Calculated properties

According to DFT-r2SCAN, ordered Al₀.₂₅Ga₀.₇₅H₃ (#166) has an enthalpy of formation of 0.19 eV per atom.
According to DFT-r2SCAN, the (110) surface of LaSO (Cmce) (10.7 Å film) has a surface energy of 0.97 J/m^2.
According to MACE-MPA-0 (machine-learned potential), S_P (next to 3 Al and 1 In) in CuPt-type In₀.₅Al₀.₅P (site fraction 1/14) has an energy of substitution of -0.37 eV.
At the DFT-r2SCAN level, the (112̄0) facet of ordered Mg₀.₅Zn₀.₅O (#187) (thickness t = 3.5 Å) shows an ionization potential (IP) of 4.94 eV.
At the DFT-PBE level, F substituting for N (next to 6 Zr) in Hf3Zr4N7 (P-1) (1 in 14) shows an energy of substitution of 0.40 eV.
According to DFT-r2SCAN, a neutral Rb interstitial in RbMg2AsSe (I-4m2) (under -1% of biaxial strain in the (001) plane (on the ordered crystal's own axes), 25-atom cell) (remark: doubtful) has a net spin magnetization integrated over the cell of 0.113 μB and a maximum spin magnetic moment on a single atom of 0.001 μB.
According to rigid-ion Morse (force field), the (1 0 0) facet of ordered Zr₀.₅Ti₀.₅O₂ (#31) (thickness t = 3.9 Å) has a surface energy of 0.83 J/m^2.
At the DFT-PBEsol level, Cd2Mg2S3Te (Pm) shows a volumetric mass density of 3.987 g/cc, a mean distance to the closest neighbouring atom of 2.500 angstrom, a length of lattice vector a of 6.808 angstrom, a b-axis lattice constant of 4.205 angstrom, a c of 7.234 angstrom and a cell angle beta (conventional cell) of 90.08 °.